monoclinic WSnTeSe3 [C2/m] was studied in PET-OMAD-S (machine-learned potential) (remark: doubtful: the cell and its end members may not have kept one structure), where its energy of mixing from WSnTe4 and WSnSe4 in the Imma structure equals 3.97 meV/atom.

Within PET-OMat-S (machine-learned potential), W3Ge2Si4 [Fmm2] is found to have a shear modulus (Hill average) of 144.2 GPa, a Young's modulus (Hill average) of 348.1 GPa, a Poisson's ratio (Hill average) of 0.207, a longitudinal speed of sound in a polycrystal of 6.099 km/s, a transverse speed of sound in a polycrystal of 3.708 km/s and an elastic Debye temperature of 503.2 K.

Within PET-OMat-S (machine-learned potential), a (010) slab of orthorhombic SnSiO4 [Cmmm] (d_slab = 9.7 Å) is found to have a surface energy of 1.16 J/m².

Within PBE+rVV10L, the (010) surface of Hf2TiCN2 [Imm2] (6.8 Å film) (remark: doubtful: it includes the strain energy of another functional's geometry) is found to have a surface energy of 1.81 J/m².

Within PBE, a (100) slab of tetragonal LaFeSi [P4/nmm] (d_slab = 16.2 Å) (remark: doubtful: it includes the strain energy of another functional's geometry) is found to have a surface energy of 1.48 J/m².

A (100) slab of monoclinic Ba2CaB2O6 [C2/m] (d_slab = 4.2 Å) was studied in PBEsol, where its ionization potential equals 3.64 eV.

Within r²SCAN+rVV10, a (11-20) slab of trigonal MoSi3C4 [P3m1] (d_slab = 7.7 Å) is found to have a work function of 4.88 eV.

Within PBEsol, a (110) slab of α-LiBi (d_slab = 7.1 Å) is found to have a mean distance to the nearest neighbour of 3.129 Å, a distance between the film's outermost nuclei of 4.711 Å and a shortest distance between two atoms of 3.121 Å.

Within PBEsol, the point defect Ge_{Ga} in tetragonal Zr2Ga [I4/mcm] (Ge doping level: 25%) is found to have a density of states within about 0.4 eV of the Fermi level of 0.865 states/eV per atom.

Within RPBE, a (0001) slab of hexagonal Li3Ag [P63/mmc] (d_slab = 11.6 Å) is found to have a density of states within about 0.2 eV of the Fermi level of 0.497 states/eV per atom.

A (100) slab of orthorhombic HfZrN [Cmmm] (d_slab = 7.5 Å) was studied in AM05 (remark: doubtful: it includes the strain energy of another functional's geometry), where its surface energy equals 2.42 J/m².

P substituting for Ge in GeSi7 [Pm] (1 in 4) was studied in PET-OMAD-S (machine-learned potential), where its substitution energy equals -0.05 eV.